First-principles data

Formula  Symmetry  Case  experimental value  Method  Remark  Result
rhombohedral GaIrSe3  R3m  -  -  DD-r2SCANH with spin-orbit coupling  -  computed band gap 1.26 eV
tetragonal CoH6Mg2  P4_2/mnm  -  -  r²SCAN  -  computed band gap 0.00 eV
BaAg2P4  Fddd  -  -  r2SCAN+rVV10  -  density 5.25 g/cm3; energy relative to the most stable decomposition products 37 meV atom⁻¹; cohesion energy 3.71 eV/atom; Fermi-level density of states 0.08 per eV per atom
orthorhombic OZr2  Pnnm  -  -  anisotropic Eliashberg theory in r2SCAN  -  Tc (anisotropic Eliashberg, r2SCAN) 0.0 K
LuScO3  P63cm  -  LuScO3 (cubic sesquioxide, Ia-3): thermal conductivity = 3.9 W/(m K) (single crystal, undoped)  r²SCAN  -  κL along a at 300 K (BTE, r2SCAN) 9.50 W m-1 K-1; lattice thermal conductivity along the b axis at 300 K (BTE, r2SCAN) 9.50 W m-1 K-1; lattice thermal conductivity κL in the c direction at 300 K from the phonon BTE with the r2SCAN functional 8.13 W m-1 K-1; phonon mean free path at which the normalized cumulative κL reaches 0.5 (BTE with r2SCAN, T = 300 K) 73.0 nm; lattice contribution to the thermal conductivity at 300 K (directional average, single isotope per element, r2SCAN + BTE) 9.09 W m-1 K-1; 4-phonon to total scattering rate ratio for heat-carrying modes (phonon BTE, r2SCAN, 300 K) 6.4 %
monoclinic ordered Ba0.5Ca0.5ZnO2  Cm  -  -  r²SCAN  -  bulk elastic modulus 107 GPa
monoclinic PdSSe(10-1) surface  Cc  -  -  r2SCAN+rVV10  may be polar  specific surface energy 0.88 J/m2
orthorhombic AgRbTe2Zn  Pnma  temperature: 300  -  Boltzmann equation in PET-MAD, on a structure that the potential relaxed and DFT didn't  -  average lattice thermal conductivity at 300 K from the Boltzmann transport equation with a machine-learned potential 0.48 W m-1 K-1; lattice thermal conductivity (LTC) along the highest-LTC direction, MLFF-based BTE, 300 K 0.60 W m-1 K-1; Boltzmann-transport lattice thermal conductivity κl along the poorest-conducting direction at 300 K from a machine-learned force field 0.39 W m-1 K-1; lattice thermal conductivity anisotropy ratio κ_max/κ_min at 300 K (BTE, machine-learned potential) 1.51; average isotopically pure lattice thermal conductivity at 300 K (BTE, machine-learning potential) 0.48 W m-1 K-1; phonon ⟨Γ/ω⟩ at 300 K (MLIP, BTE) 6.59 %